First-principles data

orthorhombic C4MoNb2Ta in Pmm2, orthorhombic
functional: HSE
theoretical band gap: 0.00 eV

RbCuS in I4/mmm
functional: HSE
theoretical band gap: 2.63 eV

orthorhombic As2Co2La in Fmmm, orthorhombic
functional: HSE
theoretical band gap: 0.00 eV

orthorhombic CoMo2Rh in Pmmm, orthorhombic, +1.2% uniaxial strain parallel to [001]
functional: r²SCAN+SOC
theoretical band gap: 0.00 eV